When a Ga atom (neighbours O at 1.86, 1.87, 1.99 and 2.02 Å; H at 1.65 Å; nearest metal Zn at 2.93 Å; 1.65 Å from the defect) at an O vacancy holding one H (charge -1; as H on metal; the missing O was bonded to 3 In and 1 Ga; nearest metals Ga at 2.0 Å, Ga at 2.2 Å, In at 2.3 Å, In at 2.3 Å and In at 2.9 Å) in amorphous-phase InGaZnO4 is calculated with LAK on r2SCAN geometries (remark: such values missed their lab check; a learned potential made the glass; metals trap two of the electrons, and in HSE06 such forms are almost never as stable as charge +1; includes a lasting rearrangement of the glass), the NQCC C_Q for Ga-71 is -24.5 MHz and the EFG tensor asymmetry is 0.65.